First-principles data

1. K2HfWO6 (Fm-3m): r²SCAN+rVV10 V/N 12.8 Å3/atom
2. double perovskite Sr2AlSbO6: DFT-r2SCAN shear modulus of elasticity 118 GPa, Young's modulus (Y) 290 GPa
3. keutschite (AgCu2AsS4): strained cells' levels (r²SCAN, without spin-orbit coupling) deformation potential constant E_1 for electrons 6.1 eV
4. Ta2CP (P63/mmc): DFT-r2SCAN mass per unit volume 12.48 g/cm3, energy above the convex hull of competing phases 22 meV per atom, cohesion energy 7.53 eV atom⁻¹, DOS at the Fermi level 0.29 per eV per atom
5. Tl2Ga2Si3O10 (Fdd2), temperature: 300: Boltzmann equation in PET-MAD, on a structure that the potential relaxed and DFT didn't mean phonon thermal conductivity κ_ph at 300 K from the Peierls-Boltzmann equation with a learned interatomic potential 0.66 W/mK, largest principal value of the lattice thermal conductivity tensor at 300 K (machine learning interatomic potential, phonon BTE) 0.84 W/mK, smallest principal value of the MLIP-based BTE lattice thermal conductivity tensor at 300 K 0.44 W/mK, κ_L anisotropy (max/min) at 300 K from the phonon BTE with an ML potential 1.88, isotropic average of κ_l at 300 K in the absence of isotopic disorder (MLFF-based Boltzmann transport calculation) 0.66 W/mK, MLIP-predicted mean relative line width of the phonon modes at 300 K from the Peierls-Boltzmann equation 6.87 %
6. delafossite CuFeO2 (R-3m): Meep, on r²SCAN+U with the gap of HSE06 wire-grid polarizer extinction ratio at 365 nm 12.2 dB, transmittance of the wire-grid polariser at a wavelength of 365 nm 76 %
7. NaYZn2Te4 (P-3m1): DFT-HSE06 HSE06 conduction-band complexity factor 3.9, m_e* (HSE06, lightest direction) 0.35 m₀, HSE06 electron effective mass along the heaviest direction 0.82 m₀, minimum vertical separation between the two lowest conduction bands near the CBM (HSE06) 0.85 eV, assured HSE06 conduction-band complexity factor 3.9, assured electron density-of-states effective mass (HSE06) 1.08 m₀
8. diyttrium dioxide sulfide (Immm): DFT-r2SCAN formation enthalpy -3.44 eV atom⁻¹
9. ZrN2 (I4/mcm): DFT-HSE06 calculated band-gap energy 0.00 eV
10. BaSbSe2F (P21): DD-r²SCANH with spin-orbit coupling DD-r²SCANH direct–fundamental gap difference E_g,dir − E_g 0.09 eV
11. LuVWO6 (Pna21): r²SCAN+U formation enthalpy -2.86 eV atom⁻¹
12. Al4GeAs3 (P-43m): DFT-r2SCAN compression modulus 70 GPa